Q: What does HSE06 give for intermetallic NbAu (Pmma, No. 51)?
A: The ΔEf is -0.1 eV/atom.

Q: What does PBEsol give for ordered Cs0.5Rb0.5O (Imm2, No. 44)?
A: The incompressibility is 27 GPa.

Q: What does PBEsol give for MgCd3Se2Te2 (P3m1) (at 8 GPa)?
A: The volume is 27 Å³ per atom.

Q: What does r²SCAN give for scandium niobium oxide (Sc5Nb2O12) (C2/m, No. 12)?
A: The ΔEf is -3.4 eV/atom.

Task: estimate the HSE06 result for Ra2ZnSeO6 (Fm-3m, No. 225) (lattice fixed to that of Ra2ZnTeO6).
Answer: lowest optical phonon frequency at Γ (imaginary shown as negative) -95.96 cm-1

Task: estimate the PBEsol result for intermetallic CaZrPt2 (P4/mmm, No. 123).
Answer: ΔEf -1.0 eV/atom

Q: What does MACE-MPA-0 (machine-learned potential) give for intermetallic Y2ZnIn (P4/mmm, No. 123) (uniaxially strained by +2.4% along [001])?
A: The strain energy per atom is 1.620 meV/atom and the axial stress under uniaxial loading (tensile positive) is 0.850 GPa.

Task: estimate the HSE06 result for intermetallic TiPt4 (I4/m, No. 87).
Answer: computed energy gap 0.0 eV

Task: estimate the BEEF-vdW result for Ag2SbAlSe4 (I-4).
Answer: ΔEf -0.3 eV/atom

Q: What does HSE06 give for PtCuPTe2 (Cmc21, No. 36)?
A: The near-Fermi-level density of states (DOS, window half-width ≈ 0.2 eV) is 0.109 states/eV per atom.

Q: What does optB88-vdW give for copper gold telluride (CuAuTe2) (P3m1, No. 156)?
A: The volume is 29 Å³ per atom.

Task: estimate the r²SCAN result for intermetallic NbW2Mo9 (Immm, No. 71) ((010)-plane biaxial strain: +0.75%).
Answer: a-axis lattice constant 4.511 Å, b lattice parameter 8.887 Å, lattice constant c 9.569 Å, mass per unit volume 11.46 g/cc, avg. NN distance rNN 2.716 Å and shortest bond length from W to its first coordination sphere 2.725 Å

Task: estimate the PBEsol result for SnPbGe7Si (Cm).
Answer: near-Fermi-level density of states (DOS, window half-width ≈ 0.4 eV) 0.086 states/eV per atom, highest Γ-point phonon frequency of the simulation cell 347.1 cm-1 and E_mix (ref. Sn2Ge7Si and Pb2Ge7Si, both Imm2) 0.953 meV/atom

Q: What does MACE-MPA-0 (machine-learned potential) give for Zr2PdNi3Al2 (P3m1)?
A: The Voigt–Reuss–Hill shear modulus is 64.08 GPa, the polycrystalline Young's modulus (Hill) is 167.8 GPa, the elastic stiffness c11 is 231.8 GPa, the elastic stiffness c12 is 108.5 GPa, the elastic stiffness c13 is 98.08 GPa and the elastic stiffness c33 is 249.5 GPa.

Task: estimate the r²SCAN result for Zr3Ti3Ge2As (P-62m, No. 189) (remark: without LO-TO splitting).
Answer: highest-frequency Γ mode without LO–TO splitting 315 cm-1

Q: What does r2SCAN+SOC give for intermetallic Y3Co2Ga (P4/mmm, No. 123) ((001)-plane biaxial strain: -2.25%)?
A: The total magnetic moment per atom is 0.2 μB per atom.

Task: estimate the PBEsol result for ordered K0.5Na0.5SnCl3 (R3, No. 146).
Answer: volume 30 Å³ per atom

Task: estimate the PBEsol result for RhMn (Pm-3m) (on the lattice of RhGa).
Answer: near-Fermi-level density of states (DOS, window half-width ≈ 0.2 eV) 0.770 states/eV per atom, mean magnitude of the group velocity on the Fermi surface 4.094 10⁵ m/s, spin polarization ratio near the Fermi energy 77.28 % and maximum local spin moment 3.442 μB
Experimentally, unstrained RhMn (tetragonal CuAu (L1_0) type, P4/mmm) has an ordered moment of 2.3 μB (for Mn, 77 K, neutron diffraction).

Q: What does LDA give for Hf2TiRh (P4/mmm) (on the lattice of Hf2ZrRh)?
A: The near-Fermi-level density of states (DOS, window half-width ≈ 0.2 eV) is 1.240 states/eV per atom.

Task: estimate the r2SCAN+D3(BJ) result for NbTiSSe3 (P3m1, No. 156).
Answer: volume 21 Å³ per atom

Q: What does PET-OMAD-S (machine-learned potential) give for barium silver silicide (BaAg2Si2) (I4/mmm, No. 139)?
A: The incompressibility is 72 GPa.

Q: What does PET-OMat-S (machine-learned potential) give for intermetallic Fe2Pd2Al (R-3m, No. 166)?
A: The ΔEf is -0.3 eV/atom.

Q: What does PBEsol give for magnesium vanadium nitride (MgVN2) (R-3m, No. 166)?
A: The volume is 9 Å³ per atom.

Task: estimate the PET-OMat-S (machine-learned potential) result for ordered CaSe0.5Te0.5 (P4/mmm, No. 123).
Answer: ΔEf -1.8 eV/atom

Q: What does PET-OMat-S (machine-learned potential) give for alpha-Sr2VO4 ((001)-plane biaxial strain: +1%)?
A: The strain energy per atom is 1.680 meV/atom and the average in-plane stress (tensile positive) is 1.893 GPa.

Q: What does r²SCAN give for intermetallic LiCu6In (P-6m2, No. 187)?
A: The ΔEf is 0.0 eV/atom.

Q: What does rVV10 give for PtNO2F6 (Cmmm, No. 65) (6 GPa)?
A: The volume is 11 Å³ per atom.

Q: What does DD-r2SCANH give for TiSiC2 (P3m1) (at 6 GPa)?
A: The computed minimum direct band gap is 1.528 eV.

Task: estimate the PET-OMAD-S (machine-learned potential) result for intermetallic HfIrCu2 (P4/mmm, No. 123).
Answer: ΔEf -0.4 eV/atom

Task: estimate the HSE06 result for intermetallic SrYZn (I4/mmm, No. 139) (remark: without LO-TO splitting).
Answer: highest-frequency Γ mode without LO–TO splitting 148 cm-1

Task: estimate the PET-OMAD-S (machine-learned potential) result for Ba3Pd3Zn3Ga2Si (Cm, No. 8).
Answer: Voigt–Reuss–Hill shear modulus 19.62 GPa, polycrystalline Young's modulus (Hill) 52.12 GPa, highest Γ-point phonon frequency of the simulation cell 303.6 cm-1, E_mix (ref. BaPdZnGa and BaPdZnSi, both R3m) -0.791 meV/atom, Voigt-Reuss-Hill Poisson ratio ν_VRH 0.328 and longitudinal sound velocity vl (polycrystalline) 3.450 km/s

Q: What does r²SCAN give for In6NP4As (P3m1, No. 156) (remark: without LO-TO splitting)?
A: The highest-frequency Γ mode without LO–TO splitting is 502 cm-1.